Calculated properties

We ran r2SCAN+rVV10 on a surface O atom (bonded to 3 Hf, and to Hf of the adsorbate; 1.1 Å below the adsorbate-free surface's top heavy atom) beside the adsorbed product of the step O-H* + HfCp(NMe2)3 → O-Hf(C5H5)(NMe2)2* + HNMe2 on hydroxyl-covered monoclinic HfO2(-111) with OH densities of 2.3 nm⁻² (terminal) and 2.3 nm⁻² (bridging) (coverage 0.76 per nm²) (remark: the product may have lower forms) and found that its smallest bonded O–Hf distance is 2.21 Å, its largest bond length d(O–Hf) is 2.30 Å and its O–Hf(ads) bond length is 2.20 Å.